Simulation summary

formula & space group & functional & remark & K/G & longitudinal elastic wave velocity (vl) [km s⁻¹] & transverse speed of sound [km s⁻¹] & mean sound velocity vm [km s⁻¹] & Debye temperature [K] & lower limit of lattice thermal conductivity [W/(m·K)] \\
\hline
Ba8Ni6N7 & C2/c & DFT-r2SCAN & - & 2.40 & 4.07 & 2.11 & 2.36 & 252 & 0.59 \\
Mg₈Pt & I4/mmm & DFT-r2SCAN & metallic, and in good metals electrons carry most of the heat & 2.27 & 4.74 & 2.49 & 2.79 & 305 & 0.73 \\